{"formula": "GaAsSe₄", "sg": "P-42c, no. 112", "xc": "rVV10", "elastic constant C13 [GPa]": 10.57, "elastic constant C33 [GPa]": 25.28, "elastic constant C44 [GPa]": 8.06, "Poisson's ratio (Hill average)": 0.349}
{"formula": "Rb2CsTeH", "sg": "P4/mmm", "xc": "PBEsol", "elastic constant C13 [GPa]": 3.39, "elastic constant C33 [GPa]": 33.47, "elastic constant C44 [GPa]": 6.98, "Poisson's ratio (Hill average)": 0.211, "longitudinal speed of sound in a polycrystal [km/s]": 2.608, "transverse speed of sound in a polycrystal [km/s]": 1.578}
{"formula": "Cs₂K₂ZnP₂", "sg": "R-3m, no. 166", "xc": "PBEsol", "elastic constant C13 [GPa]": 4.93, "elastic constant C33 [GPa]": 40.12, "elastic constant C44 [GPa]": 5.57, "Poisson's ratio (Hill average)": 0.282, "longitudinal speed of sound in a polycrystal [km/s]": 2.912, "transverse speed of sound in a polycrystal [km/s]": 1.604}
{"formula": "La₂ZnGa", "sg": "P4/mmm, no. 123", "xc": "PBEsol", "elastic constant C13 [GPa]": 45.45, "elastic constant C33 [GPa]": 74.89, "elastic constant C44 [GPa]": 32.89, "Drude plasma energy (mean over directions) [eV]": 4.161, "Drude plasma energy (in the basal plane) [eV]": 4.099, "Drude plasma energy (along c) [eV]": 4.281}
{"formula": "Zr₂PtS₂Se₄", "sg": "P3m1, no. 156", "xc": "r2SCAN+rVV10", "elastic constant C13 [GPa]": 12.79, "elastic constant C33 [GPa]": 36.06, "elastic constant C44 [GPa]": 13.97, "Poisson's ratio (Hill average)": 0.217}
{"formula": "HfPdIn₂", "sg": "P4/mmm, no. 123", "xc": "rev-vdW-DF2", "elastic constant C13 [GPa]": 97.39, "elastic constant C33 [GPa]": 133.5, "elastic constant C44 [GPa]": 67.21, "Poisson's ratio (Hill average)": 0.328, "longitudinal speed of sound in a polycrystal [km/s]": 3.932, "transverse speed of sound in a polycrystal [km/s]": 1.991}
{"formula": "Sc₂SbS", "sg": "P-6m2, no. 187", "xc": "PBEsol", "elastic constant C13 [GPa]": 68.00, "elastic constant C33 [GPa]": 167.7, "elastic constant C44 [GPa]": 68.50, "Drude plasma energy (mean over directions) [eV]": 3.310, "Drude plasma energy (in the basal plane) [eV]": 3.619, "Drude plasma energy (along c) [eV]": 2.583}
{"formula": "Ir₂ZnGa", "sg": "P4/mmm, no. 123", "xc": "PBEsol", "elastic constant C13 [GPa]": 183.7, "elastic constant C33 [GPa]": 357.3, "elastic constant C44 [GPa]": 119.5, "Drude plasma energy (mean over directions) [eV]": 6.708, "Drude plasma energy (in the basal plane) [eV]": 6.793, "Drude plasma energy (along c) [eV]": 6.534}